Calculated properties

r²SCAN ΔSCF on r²SCAN+rVV10 geometries predicts that a C atom (in C16H41HfN4; bonded to 3 H and C; one of 8 alike) of reacted Hf(NEt2)4 (turned into C16H41HfN4 (with H from the slab, on O)) on amorphous Al2O3 surface with OH at an areal density of 7.2 nm⁻² (coverage = 0.45/nm2) (remark: not checked against measurements; one small patch, and a learned potential made the glass; the surface is metastable, as it has a lower form; other products may be lower) has a core-level C 1s binding-energy shift (relative to C bonded to 3 H and C in gaseous Hf(NEt2)4) of -0.14 eV, an initial-state part of the C 1s shift (relative to C bonded to 3 H and C in gaseous Hf(NEt2)4) of 0.32 eV and a final-state (screening) part of the C 1s shift (relative to C bonded to 3 H and C in gaseous Hf(NEt2)4) of -0.46 eV. HSE06 ΔSCF on r²SCAN+rVV10 geometries gives a C atom (bonded to H and 2 C; one of 4 alike) of intact adsorbed benzotriazole on hydroxylated anatase TiO2 (001) facet with 4.7 singly coordinated OH groups per nm² (coverage = 0.78/nm2) (remark: not checked against measurements; the real surface's full reconstruction is left out) a core-level C 1s binding-energy shift (relative to C bonded to H and 2 C in gaseous benzotriazole, a mean over 4 such atoms) of -0.03 eV. HSE06 ΔSCF on r²SCAN+rVV10 geometries gives a C atom (bonded to 3 C) of intact adsorbed Ru(EtCp)2 on adsorbate-free Ge(100) with buckled Ge-Ge dimers in a p(2×2) arrangement (coverage = 0.78/nm2) (remark: not checked against measurements; partly dissociated, with a bond stretched by over 18%; less sure, as electrons probably drifted into a level that the hole pulls down) a core-level C 1s binding-energy shift (relative to C bonded to 3 C and Ru in gaseous Ru(EtCp)2) of -0.58 eV. HSE06 ΔSCF on r²SCAN+rVV10 geometries gives a C atom (bonded to 3 H and N; one of 2 alike) of intact adsorbed HNMe2 on clean β-Si3N4(10-10) slab (coverage = 0.76/nm2) (remark: not checked against measurements; a bond of the surface opens) a C 1s binding-energy shift relative to gas-phase HNMe2 (C bonded to 3 H and N) of 1.37 eV. r²SCAN ΔSCF on r²SCAN+rVV10 geometries predicts that a C atom (in C2H6N; bonded to 3 H and N; C-N 1.46 Å) of reacted SiH(NMe2)3 (split into C4H12N2Si (on Ga and O), H (on Ga) and C2H6N (on Ga)) on clean β-Ga2O3(010) slab (coverage = 0.73/nm2) (remark: not checked against measurements; the surface is metastable, as it has a lower form; other products may be lower) has a C 1s BE shift relative to C coordinated to 3 H and one N in tris(dimethylamino)silane (TDMAS) vapor of -0.61 eV, a C 1s BE shift (initial-state only, vs. C bound to 3 H and N in (Me2N)3SiH gas) of 0.57 eV and a screening contribution to the C 1s binding-energy shift relative to C bonded to 3 H and N in tris(dimethylamino)silane vapour of -1.18 eV. r²SCAN ΔSCF on r²SCAN+rVV10 geometries gives a C atom (bonded to 3 H and Ga; C-Ga 1.98 Å) of intact adsorbed GaMe3 on AlN(10-10) with one NH2 on each surface Al atom and one H on each surface N atom (coverage = 1.08/nm2) (remark: not checked against measurements) a shift in carbon 1s binding energy from that of carbon bonded to 3 H and Ga in trimethylgallium vapour of -2.19 eV, an initial-state part of the C 1s binding-energy shift relative to C bonded to 3 H and Ga in gas-phase GaMe3 of -1.26 eV and a screening contribution to the C 1s CLS relative to gas-phase trimethylgallium (C bonded to 3 H and Ga) of -0.93 eV. PBEsol ΔSCF on r²SCAN+rVV10 geometries gives a C atom (bonded to 3 H and N; one of 4 alike) of intact adsorbed SiMe2(NMe2)2 on bare m-ZrO2(-111) surface (coverage = 0.75/nm2) (remark: not checked against measurements) a C 1s photoemission peak shift on the binding-energy scale, taking C coordinated to 3 H and one N in vapor-phase SiMe2(NMe2)2 as zero of -0.07 eV. r²SCAN ΔSCF on r²SCAN+rVV10 geometries gives a C atom (in C5HF6O2, which has no bond to the surface; bonded to H and 2 C) of reacted hexafluoroacetylacetone (enol) (split into C5HF6O2 (with no bond to the surface) and H (on N)) on GaN(0001) with 75% NH2 and 25% NH3 on the top-layer Ga sites (coverage = 0.95/nm2) (remark: not checked against measurements; the slab has an unscreened polarization field; other products may be lower) a C 1s CLS (ref. C bonded to H and 2 C in Hhfac gas) of -3.43 eV, an initial-state part of the C 1s shift (relative to C bonded to H and 2 C in gaseous Hhfac) of -2.23 eV and a final-state (screening) part of the C 1s shift (relative to C bonded to H and 2 C in gaseous Hhfac) of -1.20 eV. r²SCAN ΔSCF on r²SCAN+rVV10 geometries predicts that a C atom (in C6H18HfN3; bonded to 3 H and N; one of 6 alike) of the adsorbed product of the step O-H* + Hf(NMe2)4 → O-Hf(NMe2)3* + HNMe2 on hydroxylated MgO(111), with 13.1 bridging OH per nm² (coverage 1.09 per nm²) (remark: not checked against measurements; the product may have lower forms) has a core-level C 1s binding-energy shift relative to C bonded to 3 H and N in gaseous Hf(NMe2)4, a mean over 8 such atoms of -2.70 eV, an initial-state term of the C 1s BE shift, ref. C bonded to 3 H and N in gaseous Hf(NMe2)4 (average of 8 such atoms) of -1.79 eV and a final-state (screening) contribution to the C 1s core-level shift relative to C bonded to 3 H and N in gaseous Hf(NMe2)4, a mean over 8 such atoms of -0.91 eV. PBEsol ΔSCF on r²SCAN+rVV10 geometries predicts that a C atom (bonded to H, 2 C and Co; one of 4 alike) of intact adsorbed CoCp2 on bare RuAl(110) surface (coverage = 1.00/nm2) (remark: not checked against measurements; partly dissociated, with a bond stretched by over 18%; may be in another magnetic state; at best metastable, as a reacted form is lower) has a C 1s BE shift from C with 4 bonded H neighbors in CH4 vapor (WF of the adsorbate-free surface added) of -1.99 eV. PBEsol ΔSCF on r²SCAN+rVV10 geometries gives a C atom (bonded to 3 C and Ru; one of 2 alike) of intact adsorbed (2,4-dimethylpentadienyl)(ethylcyclopentadienyl)ruthenium on clean Mo(110) surface (coverage = 0.89/nm2) (remark: not checked against measurements; partly dissociated, with a bond stretched by over 18%) a core-level C 1s binding-energy shift (relative to C bonded to 3 C and Ru in gaseous Ru(EtCp)(dmpd), a mean over 2 such atoms, after adding the adsorbate-free surface's work function) of -0.62 eV. HSE06 ΔSCF on r²SCAN+rVV10 geometries gives a C atom (bonded to 3 H and N; one of 8 alike) of intact adsorbed Hf(NMe2)4 on bare m-HfO2(001) surface (coverage = 0.95/nm2) (remark: not checked against measurements; the surface is metastable, as it has a lower form; partly dissociated, with a bond stretched by over 18%; includes a rearrangement of the slab) a core-level C 1s binding-energy shift relative to C bonded to 3 H and N in gaseous Hf(NMe2)4, a mean over 8 such atoms of -0.55 eV. PBEsol ΔSCF on r²SCAN+rVV10 geometries gives a C atom (in C6H18N3Ti; bonded to 3 H and N; one of 6 alike) of the adsorbed product of the step Ti(NMe2)4 → Ti(NMe2)3* + NMe2* on bare InP(110) (coverage 0.68 per nm²) (remark: not checked against measurements; the product may have lower forms) a C 1s binding energy shift with respect to C bonded to 3 H and N in gaseous tetrakis(dimethylamido)titanium, average of 8 such atoms of -0.16 eV. PBEsol ΔSCF on r²SCAN+rVV10 geometries gives a C atom (in C7H19HfN2O; bonded to 3 H and N; 3.9 Å above the adsorbate-free surface's top heavy atom) of the adsorbed product of the step O-Hf(NEtMe)3* + MeOH → O-Hf(NEtMe)2(OMe)* + HNEtMe (earlier: Hf(NEtMe)4 binds at O-H and loses NEtMe as HNEtMe) on OH-terminated α-cristobalite SiO2(101) bearing 4.9 single Si–OH groups per square nanometer (coverage = 0.61/nm2) (remark: not checked against measurements; the product may have lower forms) a C 1s core-level shift (CLS) vs. C bonded to 3 H and N in gas-phase TEMAH, averaged over 4 such atoms of -0.21 eV. r²SCAN ΔSCF on r²SCAN+rVV10 geometries predicts that a C atom (in C6H6N; bonded to H and 2 C, and to 2 Co of the surface) of the adsorbed product of the step aniline → NHPh* + H* (aniline dissociates at a bond to H) on bare Co(0001) (coverage 1.19 per nm²) (remark: not checked against measurements; the product may have lower forms) has a core-level C 1s binding-energy shift (relative to C bonded to H and 2 C in gaseous aniline, C-C 1.39 to 1.40 Å, after adding the adsorbate-free surface's work function) of -0.15 eV, an initial-state part of the C 1s shift (relative to C bonded to H and 2 C in gaseous aniline, C-C 1.39 to 1.40 Å, after adding the adsorbate-free surface's work function) of 2.66 eV and a final-state (screening) part of the C 1s shift (relative to C bonded to H and 2 C in gaseous aniline, C-C 1.39 to 1.40 Å, after adding the adsorbate-free surface's work function) of -2.81 eV. RPBE ΔSCF on r²SCAN+rVV10 geometries predicts that a C atom (in C2H6N; bonded to 3 H and N; C-N 1.45 Å) of the adsorbed product of the step Hf(NMe2)3* → Hf(NMe2)2* + NMe2* (earlier: Hf(NMe2)4 dissociates at its bond to NMe2) on bare TiN(100) (coverage 0.86 per nm²) (remark: not checked against measurements; the program warned about the relaxation's electronic state; the product may have lower forms; the hole is probably overscreened in this small cell) has a core-level C 1s binding-energy shift (relative to C bonded to 3 H and N in gaseous Hf(NMe2)4, a mean over 8 such atoms, after adding the adsorbate-free surface's work function) of -2.94 eV. r²SCAN ΔSCF on r²SCAN+rVV10 geometries predicts that a C atom (in C5HF6O2; bonded to H and 2 C) of reacted hexafluoroacetylacetone (enol) (split into C5HF6O2 (on Zn) and H (on O)) on bare wurtzite ZnO(10-10) (coverage 0.75 per nm²) (remark: not checked against measurements; other products may be lower) has a C 1s CLS (ref. C bonded to H and 2 C in Hhfac gas) of -1.88 eV, an initial-state part of the C 1s shift (relative to C bonded to H and 2 C in gaseous Hhfac) of -0.57 eV and a final-state (screening) part of the C 1s shift (relative to C bonded to H and 2 C in gaseous Hhfac) of -1.31 eV. r²SCAN ΔSCF on r²SCAN+rVV10 geometries gives a C atom (bonded to H and C, and to Si and Ti of the surface; one of 2 alike) of intact adsorbed C2H2 on bare C54-TiSi2(001) (coverage 0.64 per nm²) (remark: not checked against measurements; the thin slab distorts; the surface is metastable, as it has a lower form) a C 1s CLS (ref. C bonded to H and C in gaseous C2H2, work function of the adsorbate-free surface added) of -4.56 eV, an initial-state part of the C 1s shift (relative to C bonded to H and C in gaseous C2H2, after adding the adsorbate-free surface's work function) of -0.35 eV and a final-state (screening) part of the C 1s shift (relative to C bonded to H and C in gaseous C2H2, after adding the adsorbate-free surface's work function) of -4.21 eV. RPBE ΔSCF on r²SCAN+rVV10 geometries predicts that a C atom (in a molecule with no bond to the surface; bonded to 3 H and C; one of 3 alike) of intact adsorbed AlEt3 on Ru(0001), with a full layer of H in fcc hollows (coverage 0.99 per nm²) (remark: not checked against measurements) has a core-level C 1s binding-energy shift (relative to C bonded to 3 H and C in gaseous AlEt3, after adding the adsorbate-free surface's work function) of -1.63 eV. RPBE ΔSCF on r²SCAN+rVV10 geometries gives a C atom (bonded to 3 C, and to O of the surface) of intact adsorbed (1,3-cyclohexadiene)(methylcyclopentadienyl)iridium on p(2×2)-O/Ir(111) (0.25 ML, fcc hollow) (coverage = 0.98/nm2) (remark: not checked against measurements; partly dissociated, with a bond stretched by over 18%; a bond of the surface opens) a core-level C 1s binding-energy shift (relative to C bonded to 3 C and Ir in gaseous Ir(MeCp)(chd), after adding the adsorbate-free surface's work function) of 0.56 eV. HSE06 ΔSCF on r²SCAN+rVV10 geometries gives a C atom (in C6H18HfN3; bonded to 3 H and N; one of 6 alike) of the adsorbed product of the step S-H* + Hf(NMe2)4 → S-Hf(NMe2)3* + HNMe2 on zinc-blende ZnS(110) with a monolayer of H2S (one per top-layer Zn) that is one-third dissociated to SH and H (coverage = 0.82/nm2) (remark: not checked against measurements; the surface is metastable, as it has a lower form; the product may have lower forms) a core-level C 1s binding-energy shift relative to C bonded to 3 H and N in gaseous Hf(NMe2)4, a mean over 8 such atoms of -0.71 eV. HSE06 ΔSCF on r²SCAN+rVV10 geometries predicts that a C atom (bonded to 3 H and Si; C-Si 1.85 Å) of intact adsorbed SiMe3(NHSiMe3) on InGaZnO4 (amorphous, bare surface) (coverage = 0.86/nm2) (remark: not checked against measurements; one small patch, and a learned potential made the glass; a bond of the surface opens) has a core-level C 1s binding-energy shift (relative to C bonded to 3 H and Si in gaseous SiMe3(NHSiMe3)) of -0.25 eV. r²SCAN ΔSCF on r²SCAN+rVV10 geometries predicts that a C atom (in C6H14N; bonded to H, N and 2 C; C-N 1.50 Å, C-C 1.53 to 1.54 Å) of the adsorbed product of the step SiH3(NiPr2) → SiH3* + NiPr2* on W(110), with half a layer of O in threefold hollows (2×1) (coverage 0.88 per nm²) (remark: not checked against measurements; the product may have lower forms) has a core-level C 1s binding-energy shift (relative to C bonded to H, N and 2 C in gaseous SiH3(NiPr2), after adding the adsorbate-free surface's work function) of -1.13 eV, an initial-state part of the C 1s shift (relative to C bonded to H, N and 2 C in gaseous SiH3(NiPr2), after adding the adsorbate-free surface's work function) of 1.51 eV and a final-state (screening) part of the C 1s shift (relative to C bonded to H, N and 2 C in gaseous SiH3(NiPr2), after adding the adsorbate-free surface's work function) of -2.64 eV. r²SCAN ΔSCF on r²SCAN+rVV10 geometries gives a C atom (in C9H15Pt; bonded to 3 C and Pt) of the adsorbed product of the step Pt(MeCp)Me3 → C9H15Pt* + H* (Pt(MeCp)Me3 dissociates at a C-H bond of the ring's methyl) on p(2×2)-O/Pt(111) (0.25 ML, fcc hollow) (coverage = 0.94/nm2) (remark: not checked against measurements; the program warned about the relaxation's electronic state; the product may have lower forms) a core-level C 1s binding-energy shift (relative to C bonded to 3 C and Pt in gaseous Pt(MeCp)Me3, after adding the adsorbate-free surface's work function) of -0.23 eV, an initial-state part of the C 1s shift (relative to C bonded to 3 C and Pt in gaseous Pt(MeCp)Me3, after adding the adsorbate-free surface's work function) of 2.10 eV and a final-state (screening) part of the C 1s shift (relative to C bonded to 3 C and Pt in gaseous Pt(MeCp)Me3, after adding the adsorbate-free surface's work function) of -2.33 eV.